First-principles data

In experiments on GeSe (Pnma), the formation enthalpy is -50.3 kJ/mol (298.15 K).
Q: What does PBE give for GeSe [P6$_{3}$mc, #186] (remark: doubtful: it includes the strain energy of another functional's geometry)?
A: The formation enthalpy is -0.13 eV/atom.

Q: What does MACE-MPA-0 (machine-learned potential) give for GdGaO$_{3}$ [R3c, #161]?
A: The formation enthalpy is -2.77 eV/atom.